{"compound": "rhombohedral Al₅O₃F₉", "space_group": "#167", "method": "r²SCAN", "D_calc [g/cm^3]": 3.53, "E_coh per atom [eV/atom]": 5.61}
{"compound": "tetragonal Zn₃O₂", "space_group": "#115", "method": "r²SCAN", "formation energy from the elements [eV/atom]": -1.28}
{"compound": "monoclinic Zn₂TiMoN₄", "space_group": "#7", "method": "r²SCAN", "maximum magnetic moment on an individual atom [Bohr magnetons]": 0.80, "magnetization [T]": 0.00, "min(E_non-FM) − EFM [meV per magnetic atom]": -10}
{"compound": "hexagonal Cs₅PtAu₃", "space_group": "#194", "method": "r²SCAN", "total magnetic moment per atom [μ_B/atom]": 0.00}
{"compound": "monoclinic Zr₃MoN₅", "space_group": "#8", "method": "r²SCAN", "total magnetic moment per atom [μ_B/atom]": 0.00}
{"compound": "inverse perovskite Sc₃AlN", "method": "SCAN", "volume per atom [Å3/atom]": 17.0}
{"compound": "MgZnPt2S4", "space_group": "P-4m2", "method": "r2SCAN+rVV10", "D_calc [g/cm^3]": 6.41, "E_coh per atom [eV/atom]": 4.27}
{"compound": "orthorhombic B₆As", "space_group": "#63", "method": "the RPA on formation and cohesion (on r2SCAN's orbitals)", "cohesive energy E_coh from ACFDT-RPA [eV/atom]": 5.40, "RPA formation energy [eV/atom]": -0.20}